Simulation summary

Compound; Space group; Case; Theory; Remark; Result
LuSi; Cmcm; antisite disorder, long-range order parameter 0.75, where 1 is ordered and 0 random; DFT-PBEsol; "the lattice partly rebuilt itself on relaxing; a cell changed shape, which a film might not allow; not fully relaxed"; "root-mean-square displacement of atoms from their ideal lattice positions 0.66 angstrom; ε₁,max over all cells, relative to the perfect crystal at equal volume, ±2 points 3.0 %"
Al3Sc (scandium trialuminide); #221; random distribution of W on the Al sublattice, Al-site fraction 8%, overall site fraction 5.8/100; DFT-PBEsol; -; "root-mean-square displacement of atoms from their ideal lattice positions 0.07 angstrom; ε₁,max over all cells, relative to the perfect crystal at equal volume, ±2 points 0.3 %"
Al3 Ru2; #139; randomly located carbon interstitial defects (C_i), defect-to-lattice-site ratio 6.0:100; DFT-PBEsol; -; "root-mean-square displacement of atoms from their ideal lattice positions 0.15 angstrom; ε₁,max over all cells, relative to the perfect crystal at equal volume, ±2 points 1.4 %; average number of Al neighbors per interstitial atom 2; average number of Ru neighbors per interstitial atom 4"
Ta; Im-3m; randomly placed Mo atoms on Ta sites, 6.0 per 100 lattice sites; DFT-PBEsol; -; "root-mean-square displacement of atoms from their ideal lattice positions 0.04 angstrom; ε₁,max over all cells, relative to the perfect crystal at equal volume, ±2 points 0.3 %"
Ir (iridium); #225; random distribution of Nb on the Ir sublattice, defect-to-lattice-site ratio 5.8:100; DFT-PBEsol; -; "root-mean-square displacement of atoms from their ideal lattice positions 0.03 angstrom; ε₁,max over all cells, relative to the perfect crystal at equal volume, ±2 points 0.1 %"
Rh; Fm-3m; randomly placed V atoms on Rh sites, 12.0 per 100 lattice sites; DFT-PBEsol; -; "root-mean-square displacement of atoms from their ideal lattice positions 0.05 angstrom; ε₁,max over all cells, relative to the perfect crystal at equal volume, ±2 points 0.1 %"
Cu (copper); #225; random distribution of Br on the Cu sublattice, defect-to-lattice-site ratio 2.9:100; DFT-PBEsol; -; "root-mean-square displacement of atoms from their ideal lattice positions 0.10 angstrom; ε₁,max over all cells, relative to the perfect crystal at equal volume, ±2 points 0.8 %"
NiAl (nickel monoaluminide); #221; random distribution of Cl on the Ni sublattice, Ni-site fraction 12%, overall site fraction 6.1/100; DFT-PBEsol; many defects may have changed form on relaxing; "root-mean-square displacement of atoms from their ideal lattice positions 0.28 angstrom; ε₁,max over all cells, relative to the perfect crystal at equal volume, ±2 points 2.1 %"
CoSi (cobalt monosilicide); #198; randomly located oxygen interstitial defects (O_i), 12.0 per 100 host sites, ferromagnetic initial configuration; DFT-PBEsol; "a cell changed shape, which a film might not allow; not fully relaxed"; "root-mean-square displacement of atoms from their ideal lattice positions 0.32 angstrom; ε₁,max over all cells, relative to the perfect crystal at equal volume, ±2 points 3.1 %; average number of Si neighbors per interstitial atom 2; average number of Co neighbors per interstitial atom 2"
NiSi; Pnma; randomly placed Ir atoms on Ni sites, 3.1 per 100 lattice sites, or 6% of the Ni sites; DFT-PBEsol; -; "root-mean-square displacement of atoms from their ideal lattice positions 0.04 angstrom; ε₁,max over all cells, relative to the perfect crystal at equal volume, ±2 points 0.8 %"
Ru (ruthenium); #194; random distribution of Ag on the Ru sublattice, defect-to-lattice-site ratio 6.2:100; DFT-PBEsol; -; "root-mean-square displacement of atoms from their ideal lattice positions 0.05 angstrom; ε₁,max over all cells, relative to the perfect crystal at equal volume, ±2 points 0.4 %"